Calculations on an Al0.0625In0.9375P/In0.3125Al0.6875As0.875P0.125 heterostructure, (001) orientation, at the in-plane lattice constant of In0.8125Al0.1875P with HSE06+SOC yield an electron barrier from the first layer into the second of 0.431 eV, a hole barrier from the first layer into the second of -0.086 eV, a calculated first layer's gap of 1.541 eV and a calculated second layer's gap of 1.887 eV. With HSE06+SOC, we obtain for AlAs0.25P0.75/GaP on GaP(001) an electron barrier from the first layer into the second of 0.612 eV, a hole barrier from the first layer into the second of -0.369 eV, a calculated first layer's gap of 1.975 eV and a calculated second layer's gap of 2.218 eV. Calculations on a Ga0.375Al0.625Sb/GaSb heterostructure, (110) orientation, at the in-plane lattice constant of GaSb with HSE06+SOC yield an electron barrier from the first layer into the second of -0.409 eV, a hole barrier from the first layer into the second of -0.259 eV, a calculated first layer's gap of 1.261 eV and a calculated second layer's gap of 0.593 eV. With HSE06+SOC, we obtain for an In0.1875Al0.625Ga0.1875N/Ga0.875Al0.125N heterostructure, (10−10) orientation, at the in-plane lattice constant of GaN an electron barrier from the first layer into the second of -0.014 eV, a calculated first layer's gap of 3.640 eV and a calculated second layer's gap of 3.418 eV. Calculations on PbTiO3/NaNb0.25Sb0.75O3 on NaNb0.25Sb0.75O3(001) with a dielectric-dependent hybrid+SOC (remark: this method failed a lab check: barrier for electrons) yield an electron barrier from the first layer into the second of 0.306 eV. Calculations on a SrSnO3/PbHf0.75Zr0.25O3 heterostructure, (001) orientation, at the in-plane lattice constant of PbHf0.75Zr0.25O3 with a dielectric-dependent hybrid+SOC (remark: this method failed a lab check: barrier for electrons) yield an electron barrier from the first layer into the second of 0.898 eV. Calculations on Al0.0625Ga0.9375As0.75P0.25/AlAs0.5625P0.4375 on GaAs(001) with HSE06+SOC yield an electron barrier from the first layer into the second of -0.272 eV, a hole barrier from the first layer into the second of 0.617 eV, a calculated first layer's gap of 1.568 eV and a calculated second layer's gap of 1.914 eV. Calculations on a β-Ga0.75Al1.25O3/β-Ga2O3 heterostructure, (010) orientation, at the in-plane lattice constant of β-Al0.75Ga1.25O3 with a dielectric-dependent hybrid+SOC yield an electron barrier from the first layer into the second of -1.324 eV, a calculated first layer's gap of 6.595 eV and a calculated second layer's gap of 5.204 eV.